First-principles data

With PBEsol, we obtain for the polar Pca2₁ phase of HfO$_2$ with 6.25 cat.% Lu and compensating vacancies on 1.56% of O sites (ε$_{biax}$ = -2%, (111) film, one Hf$_{30}$Lu$_2$O$_{63}$ SQS, monodomain, axes: 1 long, 3 along P (P = 0 in fluorite)) (remark: not checked against measurements) a d33,f (clamped film, out-of-plane) of -2.56 pm/V.